DFT results

crystal  case  method  remark  energy of the relaxed post-impact slab and all outgoing species at rest, relative to the initial slab plus the isolated projectile [eV]
initially adsorbate-free p(2×2) asymmetric-dimer Si(100) slab with F added at an areal density of 13.5 nm⁻²  one impact of a neutral 25 eV Ar atom, incident along the normal, aimed at a point 0.1 Å from the highest Si atom, on a line that passes 1.30 Å from F 0.8 Å above the top and 1.50 Å from F 0.6 Å above the top, slab at 0 K  PBEsol on r2SCAN geometries  not checked against measurements; one trajectory, not a mean  1.90